First-principles data

Compound, Symmetry, Case, Method, Remark, Fermi-contact hyperfine coupling a for silicon-29 [MHz], Axial spin-dipolar term b of the ²⁹Si A-tensor (A∥ = a_iso + 2b) [MHz]
zinc-blende Si0.5Ge0.5, -, "Mn(Si) center, an ordered alloy, charge +1, spin 1, about Td symmetry, nucleus: Si with 4 Ge at 2.40 Å, 6.8 Å from the atom with the most spin, mean of 12 alike", PBEsol on HSE06 geometries, may be spin-contaminated; the isotropic part lacks core polarization, -0.48, 0.15
diamond cubic Si, Fd-3m, "Sn on Si's site next to interstitial Cu, charge 0, spin 1/2, about C2v symmetry, nucleus: Si with 4 Si at 2.36 Å, 4.71 Å from the atom with the most spin, mean of 2 alike", HSE06, probably depends on the cell's size; the isotropic part lacks core polarization, -29.0, -0.37
sinoite (Si2N2O), -, "(B(Si)–N(O)) defect complex, charge 0, spin 1, about C1 symmetry, nucleus: Si with 4 N at 1.70 to 1.80 Å, 1.8 Å from the atom with the most spin", PBEsol on HSE06 geometries, the isotropic part lacks core polarization, 18.2, -0.46
4H-SiC, P63mc, "Al on Si's site next to C on Si's site, 4H polytype, charge 0, spin 1/2, on the quasi-cubic site of Si and the quasi-cubic site of Si, about C1 symmetry, nucleus: Si with 4 C at 1.87 to 1.94 Å, 1.94 Å from the atom with the most spin", DD-PBE0 on HSE06 geometries, the isotropic part lacks core polarization, 24.9, -2.20
ZrSiO4, I41/amd, "(P(Si)–Y(Zr)) defect complex, charge +1, spin 1/2, about Cs symmetry, nucleus: Si with 4 O at 1.59 to 1.69 Å, 1.69 Å from the atom with the most spin", r2SCAN on HSE06 geometries, the isotropic part lacks core polarization, 23.3, 0.61
β-Si3N4, P63/m, "Tc(Si) center, charge 0, spin 1/2, about Cs symmetry, nucleus: Si with 4 N at 1.70 to 1.74 Å, 3.01 Å from the atom with the most spin, mean of 2 alike", PBEsol on HSE06 geometries, the isotropic part lacks core polarization, 2.76, -0.73
AlN, -, "(Ge(Al)–Si(Al)) defect complex, charge +1, spin 1/2, about Cs symmetry, nucleus: Si with 4 N at 1.72 to 1.80 Å, part of the defect, 3.22 Å from the atom with the most spin", DD-PBE0 on HSE06 geometries, this charge is never the stable one; the isotropic part lacks core polarization, -0.94, -3.23
wurtzite GaN, P63mc, "Ca on Ga's site next to Si on Ga's site, charge +1, spin 1/2, about C1 symmetry, nucleus: Si with 4 N at 1.73 to 1.80 Å, part of the defect, 5.36 Å from the atom with the most spin", DD-PBE0 on HSE06 geometries, the isotropic part lacks core polarization, 0.18, -0.10
hafnon (HfSiO4), -, "(N(O)–Si(Hf)) defect complex, charge 0, spin 1/2, about Cs symmetry, nucleus: Si with 3 O at 1.63 to 1.64 Å and 1 N at 1.78 Å, 1.78 Å from the atom with the most spin", r2SCAN on HSE06 geometries, the isotropic part lacks core polarization, 35.7, 1.17
baddeleyite-type HfO2, -, "(Si(Hf)–Zr(Hf)) defect complex, charge -1, spin 1/2, about C1 symmetry, nucleus: Si with 3 O at 1.67 to 1.70 Å, part of the defect and with the most spin", HSE06, the isotropic part lacks core polarization, -1745, -60.2
monoclinic ZrO2, P21/c, "(Si(Zr)–O(i)) defect complex, charge +1, spin 1/2, about C1 symmetry, nucleus: Si with 6 O at 1.73 to 1.87 Å, part of the defect, 1.85 Å from the atom with the most spin", DD-PBE0 on HSE06 geometries, the isotropic part lacks core polarization, 15.7, -0.45
alpha-quartz SiO2, P3221, "Ga on Si's site next to Ge on Si's site, charge 0, spin 1/2, about C1 symmetry, nucleus: Si with 4 O at 1.59 to 1.62 Å, 3.52 Å from the atom with the most spin", HSE06, "HSE06, which gave the structure, may spread the hole too far; the isotropic part lacks core polarization", 0.83, -0.31